Computed values

Crystal; Space group; Case; Functional; Remark; Result
Mg2PN3; Cmc21; -; DFT (PBEsol); -; computed minimum direct band gap 4.333 eV
Ru5Cu; P-62m; -; hybrid DFT (HSE06); -; heat of formation 0.18 eV/atom
TaAlSr2O6; I4/m; -; DFT (PBEsol); -; atomic volume 11.7 Å3/atom
AuRb5O2Te; P4/mmm; -; WC; doubtful: it includes the strain energy of another functional's geometry; heat of formation -1.02 eV/atom
Mg2SeTe; R-3m; -; HSEsol; -; computed minimum direct band gap 2.047 eV
Zn3La2Ca; P4/mmm; -; N12; -; heat of formation -0.24 eV/atom
PbSi2CGe2; Imm2; -; r2SCAN+rVV10; doubtful: it includes the strain energy of another functional's geometry; heat of formation 0.45 eV/atom
high-temperature tetragonal NbPO5; -; under biaxial strain of -0.8% in the (100) plane; hybrid DFT (HSE06); -; computed E_gap 5.00 eV
Pt2Mn; Immm; -; PBEsol+SOC; not the ground state; net spin moment 1.21 μ_B/atom
SrCa3O4; Pm-3m; -; r2SCAN+D4; -; computed E_gap 3.89 eV
PdMn3As; P-4m2; -; DFT (r2SCAN); -; atomic volume 19.9 Å3/atom
Pd2TiSb; P4/mmm; -; PET-OMAD-S (machine-learned potential); -; heat of formation -0.52 eV/atom
Ni2Ta; Cmmm; with the lattice vectors of TaRh2; hybrid DFT (HSE06); -; density of states within about 0.2 eV of the Fermi energy 0.811 states/eV per atom
Sr3BN3; P4/mmm; with the lattice vectors of Ca3BN3; r2SCAN0; -; computed minimum direct band gap 2.305 eV
CrP; Cmcm; -; hybrid DFT (HSE06); -; "density of states within about 0.2 eV of the Fermi energy 0.574 states/eV per atom; average electron speed at the Fermi level 3.507 10⁵ m/s"
PtRh2ErB; P4/mmm; -; hybrid DFT (HSE06); -; net spin moment 0.60 μ_B/atom